Computed values

r2SCAN predicts that a neutral In vacancy (next to 2 N) in In2Ga2N3As [Cm] (32-atom cell, from the pure elements) has a formation energy of 0.63 eV.
r2SCAN0 gives orthorhombic lutetium orthoaluminate [Imma, orthorhombic] a calculated largest energy gap near the Fermi level of 7.454 eV and a calculated HOMO-LUMO energy gap ΔE_HL of 7.454 eV.